## clean (110) surface of IrO2, etch step *Ir + *OH + HBr(g) → *Ir-Br + H2O(g) (HBr turning OH into H2O; once the site has reacted with 1 HBr), 1.20 nm² cell
RPBE//r²SCAN+rVV10 results
remark: not checked against measurements; a better way to the gas may need less; no saddle was found
overall barrier (largest rise from any state to a later one, desorption included): 1.49 eV

## initially bare monoclinic HfO2(-111), then modified (added HBr: 0.8 per nm²), recoil ejection of Br from the surface, kick along the outward normal to the Br atom, which has 3 Br-Hf bonds to the surface and is outermost, 1.31 nm² cell at 0 K
r²SCAN+rVV10 on r²SCAN geometries results
remark: not checked against measurements
frozen-atom removal energy (to take neutral Br far away with every atom frozen): 5.20 eV

## amorphous In-Ga oxide (In:Ga = 1:1), O atom (bonded to 1 In and 2 Ga; 4.00 Å from the defect) at interstitial H (charge +1; as a hydroxyl; nearest metals Ga at 2.5 Å, In at 2.6 Å, Ga at 2.6 Å, Ga at 2.7 Å and In at 2.8 Å)
DFT-r2SCAN results
remark: not checked against measurements; a learned potential made the glass; includes a lasting rearrangement of the glass; without the cell's charged background, about 0.2 eV higher per unit of positive charge; with the core hole its sign may differ
initial-state O 1s binding-energy shift (relative to its element's mean in the defect-free film): 0.38 eV
initial-state O 1s binding-energy shift (relative to the same atom without the defect): 0.01 eV

## cubic ordered Mg0.125Zn0.875Se in #216, substitutional In on the Mg site (In_Mg), an ordered alloy
DFT-HSE06 results
remark: this method missed its lab check
highest stable charge: 1 e
lowest stable charge: 0.00 e

## Al(N(CH3)2)3 adsorbed on Al/Ni-terminated NiAl(110) precovered with 2.4 acac per nm², 1.64 nm² cell, acac: acetylacetonate
r²SCAN+rVV10//rev-vdW-DF2 results
remark: the same calculation in rev-vdW-DF2 missed its lab check on clean surfaces
adsorption energy (negative if bound): -0.98 eV
change in adsorption energy from the clean surface (positive if weaker): 1.78 eV

## the third transition state in the aqueous cleavage of the Si-O bond of SiF3-OZr(OH)3 (a cluster model of a silicate of Zr) by water (helped by H3PO4), 3 further explicit waters, etchant at 1 mol/L, associative path; at this point: Si-O breaks
ωB97M-V/SMD//B3LYP-D4 results
Si-O Wiberg bond order (bond to the leaving group): 0.10
intrinsic atomic orbital charge on the central Si: 2.09 e
intrinsic atomic orbital charge on the leaving O: -0.80 e

## free-standing wz-ZnO(10-10) (bulk space group P6_3mc, thickness of 6 cation layers), 2×1 cell, bare, doped with 1 Mg for Zn per 34 Å² cell, dopants in the middle layers
r²SCAN on r²SCAN+rVV10 geometries results
remark: not checked against measurements
solution energy (taking up rock-salt MgO and giving off wurtzite ZnO): 0.197 eV per Mg
magnitude of the change on doping in the vacuum-level step: 0.00 eV

## clean (0001) surface of hexagonal La2O3, surface O atom (bonded to O and 4 La; 2.3 Å below the adsorbate-free surface's top heavy atom) beside reacted XeF2 (split into Xe (on La) and 2 × F (on La)), coverage 0.83 per nm²
HSE06 ΔSCF on r²SCAN+rVV10 geometries results
remark: its lab check passed, but had no case like this; other products may be lower; a little less sure, as it converged slowly
core-level O 1s binding energy (from the vacuum level of the adsorbate-free surface, calibrated to one measured line): 536.17 eV